First-principles data

compound; space group; case; functional; result
ScInW2N6; No. 6; biaxially strained by -1% in the (100) plane; vdW-DF3-opt2; "strain energy Es 1.976 meV atom⁻¹; average in-plane stress (σxx + σyy)/2 (tensile > 0) -2.002 GPa"
Ba2Sr2P2O; I4/mmm; -; PBEsol; volume per atom 27.5 Å3/atom